DFT results

Q: What does r2SCAN give for H substituting for O in Ca3SiO in Imma (1 in 6)?
A: The unit cell dimension a is 6.649 angstrom, the b lattice parameter is 9.422 angstrom, the unit cell dimension c is 6.682 angstrom, the average distance from the impurity site to the 6 nearest atoms is 2.451 angstrom and the ΔV/V (per-atom volumes) is 0.901 %.

Q: What does r2SCAN give for Sb substituting for S (site 3 of 4) in Cd4HgS4Te in Cm (1 in 12)?
A: The unit cell dimension a is 14.25 angstrom, the b lattice parameter is 4.224 angstrom, the unit cell dimension c is 10.55 angstrom, the average distance from the impurity site to the 4 nearest atoms is 2.718 angstrom and the ΔV/V (per-atom volumes) is 1.900 %.

Task: estimate the r2SCAN result for In3GaP4 in Pmm2.
Answer: unit cell dimension a 4.088 angstrom, b lattice parameter 8.196 angstrom and unit cell dimension c 5.793 angstrom

Q: What does r2SCAN give for O-site P in Ti6O in C2/m (site fraction 1/4)?
A: The unit cell dimension a is 5.143 angstrom, the b lattice parameter is 8.928 angstrom, the unit cell dimension c is 4.839 angstrom, the average distance from the impurity site to the 6 nearest atoms is 2.302 angstrom and the ΔV/V (per-atom volumes) is 3.798 %.

Q: What does r2SCAN give for Ca3Zn2Ga in P4/mmm?
A: The unit cell dimension a is 3.630 angstrom, the unit cell dimension c is 11.11 angstrom, the D_calc is 3.638 g cm⁻³, the mean nearest-neighbour distance is 3.158 angstrom and the closest atom–atom distance is 3.152 angstrom.

Task: estimate the r2SCAN+rVV10 result for Ti substituting for Sn in 1T-SnSe2 in P-3m1 (1 in 9).
Answer: unit cell dimension a 3.809 angstrom, unit cell dimension c 6.227 angstrom, average distance from the impurity site to the 6 nearest atoms 2.609 angstrom and ΔV/V (per-atom volumes) -1.127 %

Task: estimate the r2SCAN result for Cu-site Al (next to 4 Cu and 8 Rh) in Rh4Cu5 in I4/mmm (site fraction 1/15).
Answer: unit cell dimension a 7.911 angstrom, unit cell dimension c 3.651 angstrom, average distance from the impurity site to the 12 nearest atoms 2.626 angstrom and ΔV/V (per-atom volumes) 0.571 %

Q: What does r2SCAN give for Ba2MgAs2 in Cmc2_1?
A: The unit cell dimension a is 4.598 angstrom, the b lattice parameter is 17.39 angstrom and the unit cell dimension c is 8.193 angstrom.

Q: What does r2SCAN give for TaMnPt2 in P4/mmm?
A: The unit cell dimension a is 3.895 angstrom and the unit cell dimension c is 3.969 angstrom.

Q: What does PBEsol give for Ge-site Ga (site 2 of 8) in Ge8S3SeTe4 in P1 (site fraction 1/16)?
A: The unit cell dimension a is 3.967 angstrom, the b lattice parameter is 9.046 angstrom, the unit cell dimension c is 10.96 angstrom, the average distance from the impurity site to the 6 nearest atoms is 2.912 angstrom and the ΔV/V (per-atom volumes) is -0.930 %.

Q: What does r2SCAN give for SrInP in P3m1?
A: The unit cell dimension a is 4.182 angstrom and the unit cell dimension c is 5.679 angstrom.

Task: estimate the r2SCAN result for TiTa2NbCo8 in Cm.
Answer: unit cell dimension a 8.255 angstrom, b lattice parameter 4.766 angstrom and unit cell dimension c 8.252 angstrom